Computed values

Q: What does rev-vdW-DF2 give for ZnMe2 adsorbed on Ru(0001), with a quarter layer of O in hcp hollows (2×2) (coverage 0.99 per nm², reacted: split into ZnCH3 (on Ru) and CH3 (on Ru), 1 Zn-C bond opened) (remark: not checked against measurements; other products may be lower)?
A: The reactive adsorption energy E$_{ads}$ vs. gas-phase adsorbate (more negative = stronger binding) is -1.63 eV.

Q: What does rev-vdW-DF2 give for CuF_ads → Cu_ads + F_ads on the (111) surface of copper (remark: this method puts whole depositions too far uphill)?
A: The reaction energy for separately adsorbed reactants and products is 0.03 eV.